Ba₈Mg₂Au in No. 12 was studied in r2SCAN meta-GGA, where its rigidity modulus equals 6.9 GPa, its Young modulus equals 17.6 GPa, its ν equals 0.27, its mass per unit volume equals 4.19 g/cc, its bulk modulus equals 12.7 GPa and its universal anisotropy equals 0.45.
Within r2SCAN meta-GGA, In(NO₃)₃ in No. 9 is found to have a rigidity modulus of 9.4 GPa, a Young modulus of 22.4 GPa, a ν of 0.19, a mass per unit volume of 2.55 g/cc, a bulk modulus of 11.3 GPa and a universal anisotropy of 2.5.
UCo2Ge2 in C2/m was studied in r2SCAN meta-GGA, where its rigidity modulus equals 56.5 GPa, its Young modulus equals 148 GPa, its ν equals 0.31, its mass per unit volume equals 10.6 g/cc, its bulk modulus equals 127 GPa and its universal anisotropy equals 0.42.
Within r2SCAN meta-GGA, Ca₄AuGa₃ in No. 25 is found to have a rigidity modulus of 23.0 GPa, a Young modulus of 58.2 GPa, a ν of 0.27, a mass per unit volume of 4.55 g/cc, a bulk modulus of 40.1 GPa and a universal anisotropy of 1.2.
Within r2SCAN meta-GGA, LaYIr₂P₂O₂ in No. 99 is found to have a rigidity modulus of 60.0 GPa, a Young modulus of 156 GPa, a ν of 0.30, a mass per unit volume of 8.90 g/cc, a bulk modulus of 120 GPa and a universal anisotropy of 1.3.
Within r2SCAN meta-GGA, Sc₄GaGeC₂ in No. 187 is found to have a rigidity modulus of 69.8 GPa, a Young modulus of 170 GPa, a ν of 0.22, a mass per unit volume of 4.24 g/cc, a bulk modulus of 101 GPa and a universal anisotropy of 0.15.
Within r2SCAN meta-GGA, Zr₄AuGeC₂ in No. 187 is found to have a rigidity modulus of 68.4 GPa, a Young modulus of 179 GPa, a ν of 0.31, a mass per unit volume of 8.14 g/cc, a bulk modulus of 153 GPa and a universal anisotropy of 0.10.
Within r2SCAN meta-GGA, Cu₂ZnSi in No. 166 is found to have a rigidity modulus of 41.4 GPa, a Young modulus of 113 GPa, a ν of 0.36, a mass per unit volume of 7.38 g/cc, a bulk modulus of 132 GPa and a universal anisotropy of 1.6.
Within r2SCAN meta-GGA, ScHfTi₂N₄ in No. 10 is found to have a rigidity modulus of 186 GPa, a Young modulus of 452 GPa, a ν of 0.22, a mass per unit volume of 7.45 g/cc, a bulk modulus of 265 GPa and a universal anisotropy of 0.06.
C10H12CdO8 in C2/c was studied in r2SCAN+rVV10, where its rigidity modulus equals 8.8 GPa, its Young modulus equals 23.2 GPa, its ν equals 0.32, its mass per unit volume equals 2.21 g/cc, its bulk modulus equals 20.8 GPa and its universal anisotropy equals 1.7.
MgGaAlTe3Se in P1 was studied in r2SCAN+rVV10, where its rigidity modulus equals 18.1 GPa, its Young modulus equals 46.1 GPa, its ν equals 0.27, its mass per unit volume equals 4.57 g/cc, its bulk modulus equals 33.4 GPa and its universal anisotropy equals 1.3.
Within r2SCAN meta-GGA, TiV4Al in Cmmm is found to have a rigidity modulus of 71.7 GPa, a Young modulus of 181 GPa, a ν of 0.26, a mass per unit volume of 5.21 g/cc, a bulk modulus of 127 GPa and a universal anisotropy of 0.47.
SrSnTe2 in R-3m was studied in r2SCAN+rVV10, where its rigidity modulus equals 23.9 GPa, its Young modulus equals 60.0 GPa, its ν equals 0.25, its mass per unit volume equals 5.50 g/cc, its bulk modulus equals 40.4 GPa and its universal anisotropy equals 2.1.
Within r2SCAN meta-GGA, VSb(SeO3)4 in P21/c is found to have a rigidity modulus of 29.5 GPa, a Young modulus of 72.1 GPa, a ν of 0.22, a mass per unit volume of 4.28 g/cc, a bulk modulus of 43.3 GPa and a universal anisotropy of 1.6. Experiment gives VSb(SeO3)4 (Pa-3) a density of 4.365 g/cm³ (X-ray diffraction).
MnRuIr₄ in No. 47 was studied in r2SCAN meta-GGA, where its rigidity modulus equals 189 GPa, its Young modulus equals 471 GPa, its ν equals 0.24, its mass per unit volume equals 18.4 g/cc, its bulk modulus equals 307 GPa and its universal anisotropy equals 0.29.
Within r2SCAN meta-GGA, Sc₃TiC₂Se₂ in No. 156 is found to have a rigidity modulus of 96.8 GPa, a Young modulus of 234 GPa, a ν of 0.21, a mass per unit volume of 4.87 g/cc, a bulk modulus of 134 GPa and a universal anisotropy of 0.01.
Within r2SCAN meta-GGA, CaHfO₃ in No. 99 is found to have a rigidity modulus of 36.9 GPa, a Young modulus of 102 GPa, a ν of 0.38, a mass per unit volume of 6.40 g/cc, a bulk modulus of 140 GPa and a universal anisotropy of 7.0.
Within r2SCAN+rVV10, C₅H₁₀BrN₃O in No. 2 is found to have a rigidity modulus of 3.8 GPa, a Young modulus of 10.4 GPa, a ν of 0.37, a mass per unit volume of 1.78 g/cc, a bulk modulus of 12.7 GPa and a universal anisotropy of 8.5.
Within r2SCAN meta-GGA, Ca₃Zn₂Al₄ in No. 12 is found to have a rigidity modulus of 42.4 GPa, a Young modulus of 99.8 GPa, a ν of 0.18, a mass per unit volume of 3.01 g/cc, a bulk modulus of 49.7 GPa and a universal anisotropy of 0.38.
Within r2SCAN meta-GGA, Cu₃ZnTe₄ in No. 215 is found to have a rigidity modulus of 9.7 GPa, a Young modulus of 26.9 GPa, a ν of 0.38, a mass per unit volume of 6.62 g/cc, a bulk modulus of 37.6 GPa and a universal anisotropy of 1.5.
Within r2SCAN meta-GGA, CaRu₂SiAs in No. 107 is found to have a rigidity modulus of 70.9 GPa, a Young modulus of 178 GPa, a ν of 0.25, a mass per unit volume of 6.62 g/cc, a bulk modulus of 116 GPa and a universal anisotropy of 0.46.
Ba₂HoRuO₆ in No. 225 was studied in r2SCAN meta-GGA, where its rigidity modulus equals 87.5 GPa, its Young modulus equals 221 GPa, its ν equals 0.26, its mass per unit volume equals 7.31 g/cc, its bulk modulus equals 153 GPa and its universal anisotropy equals 0.30.
Ba₃TaP₃O in No. 62 was studied in r2SCAN+rVV10, where its rigidity modulus equals 18.2 GPa, its Young modulus equals 48.3 GPa, its ν equals 0.32, its mass per unit volume equals 4.85 g/cc, its bulk modulus equals 45.4 GPa and its universal anisotropy equals 1.1.
Y₃RhPd₂ in No. 65 was studied in r2SCAN meta-GGA, where its rigidity modulus equals 35.1 GPa, its Young modulus equals 94.5 GPa, its ν equals 0.35, its mass per unit volume equals 7.71 g/cc, its bulk modulus equals 102 GPa and its universal anisotropy equals 0.06.
Within r2SCAN meta-GGA, Ta3Mn4Ga in P4/mmm is found to have a rigidity modulus of 93.7 GPa, a Young modulus of 239 GPa, a ν of 0.27, a mass per unit volume of 11.9 g/cc, a bulk modulus of 173 GPa and a universal anisotropy of 0.17.
cubic perovskite SrTaO3 in Pm-3m was studied in r2SCAN meta-GGA, where its rigidity modulus equals 88.3 GPa, its Young modulus equals 231 GPa, its ν equals 0.31, its mass per unit volume equals 8.02 g/cc, its bulk modulus equals 201 GPa and its universal anisotropy equals 1.2.
Y3In5O12 in Ia-3d was studied in r2SCAN meta-GGA, where its rigidity modulus equals 57.4 GPa, its Young modulus equals 152 GPa, its ν equals 0.32, its mass per unit volume equals 6.24 g/cc, its bulk modulus equals 141 GPa and its universal anisotropy equals 0.01.
KCuS in No. 62 was studied in r2SCAN+rVV10, where its rigidity modulus equals 4.5 GPa, its Young modulus equals 12.6 GPa, its ν equals 0.40, its mass per unit volume equals 2.61 g/cc, its bulk modulus equals 19.7 GPa and its universal anisotropy equals 5.4.
Within r2SCAN meta-GGA, ScRhGa in No. 189 is found to have a rigidity modulus of 26.2 GPa, a Young modulus of 73.7 GPa, a ν of 0.41, a mass per unit volume of 7.19 g/cc, a bulk modulus of 128 GPa and a universal anisotropy of 1.9.
AgCrZrS₄ in No. 74 was studied in r2SCAN meta-GGA, where its rigidity modulus equals 26.4 GPa, its Young modulus equals 71.2 GPa, its ν equals 0.35, its mass per unit volume equals 4.37 g/cc, its bulk modulus equals 78.6 GPa and its universal anisotropy equals 0.61.
Ca2LaInTe4 in P2/m was studied in r2SCAN+rVV10, where its rigidity modulus equals 20.8 GPa, its Young modulus equals 53.0 GPa, its ν equals 0.27, its mass per unit volume equals 5.17 g/cc, its bulk modulus equals 38.8 GPa and its universal anisotropy equals 2.0.
SrMgMn(PO4)2 in P-1 was studied in r2SCAN+U, where its rigidity modulus equals 33.4 GPa, its Young modulus equals 88.2 GPa, its ν equals 0.32, its mass per unit volume equals 3.77 g/cc, its bulk modulus equals 76.4 GPa and its universal anisotropy equals 2.8.